DFT results

Within r2SCAN, GdPdSn in No. 62 is found to have an energy change ΔE on giving off solid Gd of 1.81 eV per atom.